LDA gives Cr$_{3}$Pd [Pm$\bar{3}$n, no. 223] a calculated band gap of 0.00 eV.
HSEsol gives U2Ir2Sn [P4/mbm] a calculated band gap of 0.00 eV.
r2SCAN gives the (100) Rh$_{3}$Pt$_{7}$ surface [C2/m, no. 12] (13.7 Å thick) a calculated band gap of 0.00 eV.
WC gives Au4Ag5In [C2/m] a calculated band gap of 0.00 eV.
LDA gives KAuSe [Cmcm, no. 63] a calculated band gap of 1.66 eV.
PBEsol predicts that the (110) ordered Ba$_{0.5}$Ca$_{0.5}$Au surface [Fm$\bar{3}$m, no. 225] (5.3 Å thick) has a calculated band gap of 0.00 eV.
optB86b-vdW gives PdCu5Ag3 [Imm2] a calculated band gap of 0.00 eV.
PBEsol+DMFT gives FeIn$_{2}$Se$_{4}$ [I$\bar{4}$2m, no. 121] a calculated band gap of 0.00 eV.
optB86b-vdW predicts that LiTlCl$_{4}$ [C2/m, no. 12] has a calculated band gap of 2.21 eV.
LDA predicts that the (101) PdAg$_{4}$Zn$_{5}$ surface [P4/mmm, no. 123] (6.0 Å thick) has a calculated band gap of 0.00 eV.
r2SCAN gives Li2MgCd3Sc2Te8 [C2] a calculated band gap of 2.05 eV.
r2SCAN predicts that the (101) surface of AuGaSe2 [P42/m] (17.6 Å film) has a calculated band gap of 2.23 eV.
HSE06 predicts that a (001) film of TiPd2 (about 9 Å thick) has a calculated band gap of 0.00 eV.
GW (G0W0 from PBEsol) predicts that ordered Hf$_{0.75}$Ti$_{0.25}$NiSi [P$\bar{4}$3m, no. 215] has a calculated band gap of 1.13 eV.
LDA gives ordered K$_{2}$Na$_{0.5}$Li$_{0.5}$BP$_{2}$ [Cm, no. 8] a calculated band gap of 1.66 eV.
LDA predicts that Y$_{4}$ZnAl [P4/mmm, no. 123] has a calculated band gap of 0.00 eV.
HSE06 gives the (101) Sc$_{5}$Co$_{4}$Ga surface [P4/mmm, no. 123] (9.2 Å thick) a calculated band gap of 0.00 eV.
HSE12s gives the (11$\bar{2}$0) SrZrPI surface [R3m, no. 160] (6.0 Å thick) a calculated band gap of 0.00 eV.
HSE06 gives a (100)-oriented film of BaPt$_{2}$Zn$_{4}$ (≈8-Å-thick layer with the outermost Zn substituted by Cd, indices in the ordered crystal's lattice basis) a calculated band gap of 0.00 eV.
HISS gives the (11$\bar{2}$0) Ti$_{2}$TaCu$_{6}$ surface [P6/mmm, no. 191] (10.9 Å thick) a calculated band gap of 0.00 eV.
HISS predicts that the (100) surface of Sr2CuOsO6 [I4/m] (8.0 Å film) has a calculated band gap of 0.70 eV.
HSE06 gives a (10-10) film of Hf6CuTe2 (about 13 Å thick (on the ordered crystal's own axes), with Zr for the outermost Hf) a calculated band gap of 0.00 eV.
LDA predicts that CsTlCdTiO$_{4}$ [I$\bar{4}$, no. 82] has a calculated band gap of 2.78 eV.
r2SCAN gives the (100) surface of CsCaBr3 [Cmcm] (4.3 Å film) a calculated band gap of 4.95 eV.